Q: What does r2SCAN+U+rVV10 give for LiTl₃Mn₂Cl₈ (P-3m1)?
A: The electron DOS effective mass is 3.0 m₀, the effective conduction band density of states (300 K) is 1.3e+20 per cm³, the energy separation to the next conduction band of the same spin is 0.03 eV, the hole effective mass is 3.1 m₀, the m*_DOS,h is 5.8 m₀ and the VB effective density of states at 300 K is 3.5e+20 per cm³.

Task: estimate the r2SCAN+U+rVV10 result for TlCaMoCl₆ (P-31c).
Answer: V/N 29.7 Å^3/atom

Q: What does HSE06 give for AgVI4 (C2/m)?
A: The computed bandgap energy is 0.15 eV.

Q: What does r²SCAN give for CaCo₂GeAs (I4mm)?
A: The bulk modulus K is 91 GPa.